Simulation summary

| compound | symmetry | system | theory | remark | result |
|---|---|---|---|---|---|
| AgNa2Sb | Cmcm | holes | HSE06 + SOC | - | Seebeck coefficient (1e+18 cm⁻³ doping, 900 K) 619 μV/K; Seebeck coefficient (1e+19 cm⁻³ doping, 900 K) 494 μV/K; Seebeck coefficient (1e+20 cm⁻³ doping, 900 K) 311 μV/K; Seebeck coefficient (1e+21 cm⁻³ doping, 900 K) 167 μV/K |
| NaP15 | P-1 | electrons in the conduction band | HSE06 + SOC | - | Seebeck coefficient (1e+18 cm⁻³ doping, 900 K) -701 μV/K; Seebeck coefficient (1e+19 cm⁻³ doping, 900 K) -503 μV/K; Seebeck coefficient (1e+20 cm⁻³ doping, 900 K) -307 μV/K; Seebeck coefficient (1e+21 cm⁻³ doping, 900 K) -134 μV/K |
| GaNa3F6 | P2_1/c | holes | r2SCAN + SOC | The holes are so heavy that they may hop rather than move in bands, which the calculation assumes | Seebeck coefficient (1e+18 cm⁻³ doping, 900 K) 955 μV/K; Seebeck coefficient (1e+19 cm⁻³ doping, 900 K) 757 μV/K; Seebeck coefficient (1e+20 cm⁻³ doping, 900 K) 559 μV/K; Seebeck coefficient (1e+21 cm⁻³ doping, 900 K) 361 μV/K |
| uklonskovite (NaMg(SO4)F·2H2O) | - | electrons in the conduction band | r2SCAN + SOC | - | Seebeck coefficient (1e+18 cm⁻³ doping, 900 K) -554 μV/K; Seebeck coefficient (1e+19 cm⁻³ doping, 900 K) -356 μV/K; Seebeck coefficient (1e+20 cm⁻³ doping, 900 K) -171 μV/K |
| AlLiCl4 | P2_1/c | electrons in the conduction band | r2SCAN + SOC | - | Seebeck coefficient (1e+18 cm⁻³ doping, 900 K) -546 μV/K; Seebeck coefficient (1e+19 cm⁻³ doping, 900 K) -349 μV/K; Seebeck coefficient (1e+20 cm⁻³ doping, 900 K) -165 μV/K |
| ZrPbTl2Se4 | C2/c | holes | HSE06 + SOC | - | Seebeck coefficient (1e+18 cm⁻³ doping, 900 K) 469 μV/K; Seebeck coefficient (1e+19 cm⁻³ doping, 900 K) 300 μV/K; Seebeck coefficient (1e+20 cm⁻³ doping, 900 K) 137 μV/K |
| ZnCaSrSbAs | Cmc2_1 | holes | r2SCAN + SOC | The undoped crystal's own electrons and holes change the coefficient by 10 μV/K or more up to 10¹⁸ per cm³ at 900 K, and the second set's often at heavier doping and lower temperature too. Those values hang on the gap, and on giving electrons and holes the same relaxation time. r2SCAN usually makes a gap too narrow. HSE06 gives these bands a gap of 0.83 eV | Seebeck coefficient (1e+18 cm⁻³ doping, 900 K) 260 μV/K; Seebeck coefficient (1e+19 cm⁻³ doping, 900 K) 334 μV/K; Seebeck coefficient (1e+20 cm⁻³ doping, 900 K) 173 μV/K |
| C6H16O4SSn | P-1 | electrons | HSE06 + SOC | - | Seebeck coefficient (1e+18 cm⁻³ doping, 900 K) -615 μV/K; Seebeck coefficient (1e+19 cm⁻³ doping, 900 K) -417 μV/K; Seebeck coefficient (1e+20 cm⁻³ doping, 900 K) -224 μV/K; Seebeck coefficient (1e+21 cm⁻³ doping, 900 K) -51 μV/K |
| KSrCO3F | P-6m2 | holes | r2SCAN + SOC | - | Seebeck coefficient (1e+18 cm⁻³ doping, 900 K) 754 μV/K; Seebeck coefficient (1e+19 cm⁻³ doping, 900 K) 556 μV/K; Seebeck coefficient (1e+20 cm⁻³ doping, 900 K) 358 μV/K; Seebeck coefficient (1e+21 cm⁻³ doping, 900 K) 160 μV/K |
| Ag2TeSe2S | Cc | holes | r2SCAN + SOC | The undoped crystal's own electrons and holes change the coefficient by 10 μV/K or more up to 10¹⁸ per cm³ at 600 K and up to 10¹⁹ at 900 K, and the second set's often at heavier doping and lower temperature too. Those values hang on the gap, and on giving electrons and holes the same relaxation time. r2SCAN usually makes a gap too narrow. HSE06 gives these bands a gap of 1.24 eV | Seebeck coefficient (1e+18 cm⁻³ doping, 900 K) 123 μV/K; Seebeck coefficient (1e+19 cm⁻³ doping, 900 K) 450 μV/K; Seebeck coefficient (1e+20 cm⁻³ doping, 900 K) 311 μV/K; Seebeck coefficient (1e+21 cm⁻³ doping, 900 K) 134 μV/K |
| ZnMgO2 | R-3m | holes | r2SCAN + SOC | - | Seebeck coefficient (1e+18 cm⁻³ doping, 900 K) 920 μV/K; Seebeck coefficient (1e+19 cm⁻³ doping, 900 K) 721 μV/K; Seebeck coefficient (1e+20 cm⁻³ doping, 900 K) 523 μV/K; Seebeck coefficient (1e+21 cm⁻³ doping, 900 K) 327 μV/K |
| BaAg2SnTeS3 | P1 | electrons | r2SCAN + SOC | The undoped crystal's own electrons and holes change the coefficient by 10 μV/K or more up to 10¹⁸ per cm³ at 900 K, and the second set's often at heavier doping and lower temperature too. Those values hang on the gap, and on giving electrons and holes the same relaxation time. r2SCAN usually makes a gap too narrow. HSE06 gives these bands a gap of 1.31 eV | Seebeck coefficient (1e+18 cm⁻³ doping, 900 K) -455 μV/K; Seebeck coefficient (1e+19 cm⁻³ doping, 900 K) -437 μV/K; Seebeck coefficient (1e+20 cm⁻³ doping, 900 K) -259 μV/K; Seebeck coefficient (1e+21 cm⁻³ doping, 900 K) -113 μV/K |